A free-standing 0.75 nm diameter [001] nanowire of Al3Ti [I4/mmm] (D022 structure, 24 atoms per repeat, as Al18Ti6) was studied in r2SCAN meta-GGA (remark: partly reconstructed from the ideal cut; magnetic here, unlike the bulk, perhaps spuriously), where its average relaxation-induced bond strain with respect to the ideal as-cut geometry equals 6.7 % and its greatest width of the nanowire between atomic centres equals 7.2 Å.

A missing Zn atom next to Ag incorporated on the Zn sublattice in zincite (ZnO) (charge 0, spin 1/2, about Cs symmetry, nucleus: O with 3 Zn at 2.01 Å, with the most spin) was studied in HSE06 hybrid DFT, where its l = 1 component of the spin population in the atom's PAW sphere equals 0.695 electrons.

The recoil ejection of H from the surface of HCl/Si(100) at a coverage of 3.4 HCl per nm² (starting from the clean p(2×2) buckled-dimer surface) (kick along the outward normal to the H atom, which has 1 H-Si bond to the surface and lies 0.52 Å below the highest atom, 1.18 nm² cell at 0 K) was studied in r2SCAN meta-GGA (remark: Bader's method divides the host's own bonds unreliably), where its mean Bader charge on the bonded Si neighbors before the kick equals 0.61 e.

A Ga atom (bonded to 4 O at 1.83 to 1.94 Å) in amorphous Ga-Zn oxide (Ga:Zn = 5:1) (defect-free, quenched sample 7) was studied in r2SCAN meta-GGA (remark: such values missed their lab check; a learned potential made the glass), where its ⁷¹Ga C_Q equals -16.5 MHz and its asymmetry parameter η of the electric field gradient tensor equals 0.79.

Within RPBE//r²SCAN+rVV10, the reaction NH2* → NH2(g) (desorption of a radical) at a surface C atom on otherwise H-passivated C(110) diamond surface (a neighbouring C bears H, 1.07 nm² cell) (remark: not checked against measurements) is found to have a desorption reaction energy of 2.47 eV.

Within DFT (PBEsol), the band of the less bonded N-H stretch of hydrogen-bonded NH2 bonded to Al (one mode per cell) at the reacting site after the step N-H* + HfCl4 → N-HfCl3* + HCl on AlN(10-10), with one NH2 on each top Al and one H on each top N (0.9 nm² cell) (remark: not checked against measurements; the product may have lower forms; rough, from few k-points) is found to have an absolute IR intensity A per cell (E ∥ surface, both directions summed) of 14 km/mol.

the transition state of the gas-phase ligand exchange Hf(N(CH3)2)4 + SiH2Cl2 → Hf(N(CH3)2)3Cl + SiH2ClN(CH3)2 (singlet path, step 2 of 2) was studied in ωB97X-D3(BJ), where its imaginary frequency ν‡ (absolute value) equals 85 cm^-1 and its net charge of the first reactant fragment from Hirshfeld population analysis equals 0.18 e.

Ni incorporated on the Si sublattice in zincblende Si0.5Ge0.5 (an ordered alloy, in its lowest form at each charge) was studied in r2SCAN meta-GGA (remark: the spin is unsure; not checked against measurements), where its lowest of the three principal elastic dipole components, charge -1, Fermi level pinned to the VBM (positive = lattice dilation) equals -8.9 eV, its second-largest principal value of the elastic dipole tensor P_ij at q = -1 with the Fermi level at the valence band edge (positive sign for expansion) equals -3.4 eV and its most positive principal value of the elastic dipole tensor for charge state -1, Fermi level pinned at the VBM (positive for an expansive defect) equals 4.2 eV.

Within HSE06 hybrid DFT, F in an interstitial position next to Ti incorporated on the Zr sublattice in baddeleyite (ZrO2) (charge -2, spin 1/2, about C1 symmetry, nucleus: Zr with 7 O at 2.03 to 2.33 Å, 3.74 Å from the atom with the most spin) (remark: hardly checked against measurements for such a metal; the isotropic part lacks core polarization) is found to have a ⁹¹Zr anisotropic hyperfine coupling constant b (A∥ = a + 2b) of -0.63 MHz.

the reaction Ir(EtCp)(CO)2* → Ir(EtCp)(CO)* + CO* on Ir(111) precovered with 7.4 O per nm² (1.61 nm² cell) was studied in harmonic transition-state theory on optB88-vdW//rev-vdW-DF2 (remark: the same calculation in rev-vdW-DF2 missed its lab check on clean surfaces' barriers; the saddle has no imaginary mode on a rigid slab; may be too fast, as any rise to the separated fragments isn't counted), where its log10 of the forward rate constant in s⁻¹ at 200 °C equals 7.8, its log10 of the forward rate constant in s⁻¹ at 300 °C equals 8.7, its log10 of the forward rate constant in s⁻¹ at 400 °C equals 9.3 and its log10 of the reactive sticking coefficient at 300 °C, neglecting site blocking by the layer equals 0.0.

Within r²SCAN+rVV10, the reaction O-Ni(iPr-amd)* + H2 → O-NiH* + HiPr-amd (co-reactant's ligand exchange; following O-H* + Ni(iPr-amd)2 → O-Ni(iPr-amd)* + HiPr-amd; the grafted Ni is bonded to one O and one OH of the surface; iPr-amd = N,N'-diisopropylacetamidinato) on α-cristobalite SiO2(101) with 4.9 single silanols per nm² (1.63 nm² cell) (remark: not checked against measurements; the reference surface isn't in its lowest form; the reference surface relaxed to a lower form) is found to have an energy of reaction between isolated reactants and isolated products of 1.38 eV, a reaction energy from separated reactants to adsorbed products, before desorption of -0.56 eV and a desorption energy of the volatile product of 1.94 eV.

Mn incorporated on the Ga sublattice next to Ca incorporated on the Ga sublattice in wurtzite GaN [P6_3mc, hexagonal] (net spin 2 μB at charge +1 and 3 μB at charge 0) was studied in HSE06 hybrid DFT (remark: such barriers missed their lab check, and real ones can be far lower), where its ΔE_b for e⁻ capture (Marcus), initial charge state +1 equals 0.99 eV, its E_b,p (classical, CC diagram, q = 0 before capture) equals 0.02 eV and its hole capture barrier from Marcus theory (initial charge state 0) equals 0.01 eV.

Within r²SCAN+rVV10 on r²SCAN geometries, amorphous MgSiO3 with one added Co atom (charge +3, Fermi level at mid-gap, mean over cells' lowest sites) (remark: not checked against measurements; a learned potential made the glass) is found to have an E_sol (ref. bulk Co) of 3.76 eV and a solution energy (atomic Co reference) of -1.13 eV.

Within optB88-vdW//rev-vdW-DF2, CH2CHCHCH2-precovered Ru(0001) (2.0 CH2CHCHCH2 per nm²) with adsorbed NH2NH (1.02 nm² cell) (remark: the same calculation in rev-vdW-DF2 missed its lab check on clean surfaces) is found to have a formation energy ΔE_f with respect to gaseous NH3 and H2 of 0.48 eV and a coverage-induced change in adsorption energy from the clean surface (positive if weaker) of 0.40 eV.

Within HISS, As on Ga's site with added H near the interface of Al2O3 on cation-terminated In0.5Ga0.5As(001) (0.6 Å into the In0.5Ga0.5As from interface 1, the upper cation-terminated (001) face of In0.5Ga0.5As against Al2O3) (remark: one site in one model; one charge is only metastable; the passivant doesn't stay bonded at the defect; includes a wider rearrangement of the stack; the same calculation in HSE06 missed its lab check) is found to have an E(+2/+1) − E_V, with E_V of In0.5Ga0.5As of -0.48 eV and an E(+1/0) − E_V, with E_V of In0.5Ga0.5As of 1.15 eV.

Within r2SCAN meta-GGA, Se incorporated on the P sublattice next to antisite P on the In sublattice in ZB InP (charge +1, C3v symmetry, local vibrational mode: the highest of 5, 2-fold degenerate) is found to have a wave number within the harmonic approximation of 389 cm^-1 and a harmonic wavenumber for a supercell of 64 lattice sites with single-k-point sampling of 387 cm^-1.

The antimony recoil atom in Sb2Te3 (tetradymite structure, bonded to 6 Te, 140-atom cell at 0 K, at r2SCAN+rVV10's lattice, kicked along [-0.07 1 -0.93 -0.04], 44° from pointing at a bonded neighbour, on a line that passes 2.0 Å from the Sb atom 3.8 Å ahead, one trajectory after a recoil of 9.95 eV) was studied in r2SCAN meta-GGA (remark: not checked against measurements), where its total formation energy of the relaxed residual defects equals 2.70 eV.

F out-diffusion at the Al-terminated γ-TiAl(110) surface (indices of the four-atom cell, the most weakly bound atom of an adsorbed layer of 10.2 F atoms/nm² (7 per cell), with the others left on the surface, from its most stable site up to 2.15 Å deep to that on the surface) was studied in r²SCAN+rVV10 on rescaled rev-vdW-DF2 geometries (remark: not checked against measurements; the slab may have a lower magnetic state; metastable, as a structure with another adatom moved lies lower; a lower route may have been missed; not the effective barrier, as the route passes a lower minimum that would trap the atom), where its energy of the saddle point relative to the starting site, without zero-point energy equals 0.07 eV.

Within r²SCAN on HSE06 geometries, Os on Ga's site in zinc-blende GaP [F-43m] (charge 0, spin 1/2, about C3v symmetry, nucleus: P with 1 Os at 2.27 Å and 3 Ga at 2.37 to 2.40 Å, 2.27 Å from the atom with the most spin, mean of 3 alike) is found to have a local spin population from Voronoi analysis of 0.038 electrons.

Vanadium incorporated on the Al sublattice in α-Al2O3 [R-3c, rhombohedral] (charge +1, spin 1/2, about C1 symmetry, nucleus: Al with 6 O at 1.85 to 1.96 Å, 3.28 Å from the atom with the most spin) was studied in PBEsol on HSE06 geometries, where its local spin population from Voronoi analysis equals 0.004 electrons.

Within r²SCAN with a full core hole, the O atom (of those within 4 Å) whose 1s level changes most at an O vacancy (charge +2) in amorphous InGaZnO4 of low density (4.75 g/cm³) (remark: such values missed their lab check; a learned potential made the glass; some sites aren't minima in HSE06; some sites include a lasting rearrangement of the glass) is found to have a 1σ spread of the O K-edge absorption centroid over 36 sites of 0.25 eV, a site-averaged O K-edge NEXAFS centroid for the 3 atoms with a first coordination shell of 2 Ga and 1 Zn (528–548 eV window, 1 eV broadening, calibrated to the experimental peak position of ZnO) of 538.52 eV, a site-averaged O K-edge NEXAFS centroid for the 5 atoms with a first coordination shell of 2 In and 1 Ga (528–548 eV window, 1 eV broadening, calibrated to the experimental peak position of ZnO) of 538.37 eV, a site-averaged O K-edge NEXAFS centroid for the 3 atoms with a first coordination shell of 3 In and 1 Zn (528–548 eV window, 1 eV broadening, calibrated to the experimental peak position of ZnO) of 538.09 eV, a site-averaged O K-edge NEXAFS centroid for the 6 atoms with a first coordination shell of 1 In and 2 Ga (528–548 eV window, 1 eV broadening, calibrated to the experimental peak position of ZnO) of 538.55 eV and a 5-site mean of the normalised first moment M_1/M_0 of the O K-edge XAS for absorbers bonded to 1 In, 1 Ga and 1 Zn (528–548 eV integration window, 1 eV broadening, calibrated against the measured ZnO peak) of 538.55 eV.

F incorporated on the Te sublattice in cubic CdTe (charge +1, atom: Cd with 3 Te at 2.76 Å, 4.1 Å from the defect) was studied in r2SCAN meta-GGA, where its ground-state q_Bader(Cd) equals 0.59 e and its Δq_Bader(Cd) relative to the pristine bulk equals -0.01 e.

An O atom (bonded to 1 In and 3 Zn; 3.40 Å from the defect) at an O vacancy with one H 3.0 Å away (charge -1; as H on metal; the missing O was bonded to 1 In and 3 Zn; the metals nearest to the vacant site are Zn at 1.4 Å, Zn at 1.5 Å, In at 2.1 Å, Zn at 2.5 Å and Zn at 3.2 Å) in amorphous indium zinc oxide with an atomic In:Zn ratio of 1:3 was studied in r2SCAN meta-GGA (remark: not checked against measurements; a learned potential made the glass; it may ionize in a larger cell; metals trap two of the electrons, and in HSE06 such forms are almost never as stable as charge +1; without the cell's charged background, about 0.2 eV higher per unit of positive charge; with the core hole its sign may differ), where its O 1s binding energy shift in the initial-state approximation, relative to the O mean in the pristine film equals -0.06 eV and its defect-induced initial-state shift in the O 1s binding energy of the same atom equals -0.02 eV.

Co incorporated on the Zn sublattice in ordered Mg0.125Zn0.875Se [F-43m, cubic] (an ordered alloy, on the 4b site with 4 Se neighbours at a mean 2.47 Å) was studied in DD-RSH-CAM, where its nearest-neighbour Co–Se distance, charge state 0 equals 2.48 Å and its displacement of Co from the lattice site in charge state 0 equals 0.01 Å.

Cu in an interstitial position in cubic ZnS was studied in DD-RSH-CAM + a hydrogenic model with r²SCAN's band mass (remark: a lower state may be missing; less sure for a partly filled d or f shell; this method missed its lab check), where its (0/1+) defect level above the top of the valence band equals 4.06 eV and its (0/1+) defect level below the bottom of the conduction band equals 0.04 eV.

Within PBE0-D3(BJ) on r²SCAN+rVV10 geometries, the reaction Si-CH3 + H2S → Si-SH + CH4 of one molecule with one Si-CH3 bond in low-k organosilicate glass (SiCOH) with a 1:3 CH3:Si ratio (Si30C10O55H30 supercell) (at one 1.83 Å bond picked as typical, with the attacked Si bonded to 3 O and 1 C, and the leaving C to 3 H and 1 Si at angles of 110°, 111° and 112° to the bond) (remark: not checked against measurements; the glass is a bond-switching model) is found to have an E(pre-reaction complex) − E(empty glass) − E(free molecule) of -0.46 eV.

An ordered monolayer of the carboxylic acid C9H18O2 (R-COOH → RCOO* + ½ H2, R = octyl) on bare Al(111) substrate (4.84 molecules per nm², 1 per cell) was studied in BEEF-vdW on rev-vdW-DF2 geometries (remark: not checked against measurements; a thicker slab binds a little more weakly), where its grafting energy per molecule from the vapour onto the ungrafted surface (favourable when negative) equals -2.06 eV.

Within harmonic transition-state theory on RPBE//rev-vdW-DF2, *CH3N(CH3)CH2CH2NCH3 → *CH3N(CH3)CH2CH2NCH2 + *H on NiAl(100) (Al-terminated) (remark: the barrier may be too low, as DFT didn't follow the whole path) is found to have a log10 of the forward rate constant in s⁻¹ at 200 °C of 4.8, a log10 of the forward rate constant in s⁻¹ at 300 °C of 6.2, a log10 of the forward rate constant in s⁻¹ at 400 °C of 7.3 and a log10 of the reverse rate constant in s⁻¹ at 300 °C, per site at unit coverages of 2.1.

An In atom (bonded to 6 O; to 5 O without the defect; 3.85 Å from the defect) at an O vacancy with one H 4.0 Å away (charge -1; as H on metal; the missing O was bonded to 2 In and 2 Zn; the metals nearest to the vacant site are In at 1.3 Å, In at 1.7 Å, In at 2.8 Å, Zn at 3.8 Å and Ga at 3.8 Å) in In-Ga-Zn oxide (amorphous, 3:1:2 metal atomic ratio) was studied in HSE06 on r²SCAN geometries (remark: such values missed their lab check, which had only other elements; a learned potential made the glass; metals trap two of the electrons, and in HSE06 such forms are almost never as stable as charge +1), where its nuclear quadrupole interaction constant C_Q(¹¹⁵In) equals 191 MHz.

Ge hopping between interstitial positions in TiB2 [P6/mmm, hexagonal] was studied in RPBE on r²SCAN geometries (remark: not checked against measurements), where its E_m in the (001) plane equals 3.47 eV, its upper bound on the migration barrier for three-dimensional diffusion equals 3.71 eV, its energy of the true interstitial relative to the lowest-energy configuration, in which it occupies a host site equals 2.75 eV and its E_m for the direct interstitial mechanism, solute never residing on a host site equals 0.72 eV.

Ni hopping between interstitial positions in W2N [I4_1/amd, tetragonal] was studied in r2SCAN meta-GGA (remark: not checked against measurements; the host's order may not be its lowest; the ideal crystal is unstable in this method; a lower, disordered structure isn't counted), where its barrier to long-range 3D migration equals 2.28 eV and its solution energy at the highest saddle point, relative to bulk Ni equals 5.55 eV.

the V_O-2H complex in a-InGaO with In:Ga = 1:1 (mean over sites) was studied in HISS + transition-state theory with r²SCAN prefactors (remark: a learned potential made the glass; not checked against measurements; leaves out hops that are too fast for the theory, which lowers the mean), where its log10 hopping rate [s⁻¹], easiest (lowest-E_a) H hop among metals, charge 0, 100 °C equals -3.7, its log10 hopping rate [s⁻¹], easiest (lowest-E_a) H hop among metals, charge 0, 250 °C equals 1.1 and its log10 hopping rate [s⁻¹], easiest (lowest-E_a) H hop among metals, charge 0, 400 °C equals 3.8.